Within harmonic transition-state theory on RPBE//rev-vdW-DF2, the reaction Rh(C2H4)2(Cp)* → Rh(cyclo[CCHCHCHCH])(C2H4)2* + H* on Rh(211) precovered with 15.7 H per nm² (slab cell with a surface area of 1.78 nm²) (remark: may be too fast, as any rise to the separated fragments isn't counted; the reactant is unbound in this method, so this means little) is found to have a log10 of the forward rate constant in s⁻¹ at 200 °C of 9.6, a log10 of the forward rate constant in s⁻¹ at 300 °C of 10.3 and a log10 of the forward rate constant in s⁻¹ at 400 °C of 10.7.
Within harmonic transition-state theory on RPBE//rev-vdW-DF2, the reaction Ir(PF3)* → Ir* + PF3* on Si-terminated IrSi(011) (axes b < a < c) is found to have a log10 of the forward rate constant in s⁻¹ at 200 °C of -9.4, a log10 of the forward rate constant in s⁻¹ at 300 °C of -5.6, a log10 of the forward rate constant in s⁻¹ at 400 °C of -2.9 and a lg(k_rev/s⁻¹) at 300 °C, site-normalised, unit coverages of 3.3.